Calculated properties

tetragonal NbAs(101)/GaSe(0001) [P-6m2] was studied in r2SCAN+rVV10 (remark: this method failed a lab check: work of separation), where its work of separation per unit area equals 0.41 J m⁻².